a-InGaZnO₄ obtained at a quenching rate of 270 K ps⁻¹, O atom (bonded to 1 In and 2 Ga; to 2 In and 2 Ga without the defect; 2.60 Å from the defect) at interstitial H (charge +1; as a hydroxyl; nearest metals Zn at 2.4 Å, Zn at 2.5 Å, Zn at 2.6 Å, Ga at 2.6 Å and In at 2.6 Å)
functional: r2SCAN
remark: not checked against measurements; a learned potential made the glass; without the cell's charged background, about 0.2 eV higher per unit of positive charge; with the core hole its sign may differ
O 1s XPS binding energy shift (initial-state approximation) referenced to the mean of all O sites in the defect-free film: -0.01 eV
initial-state ΔBE(O 1s) vs. the same atom without the defect: 0.06 eV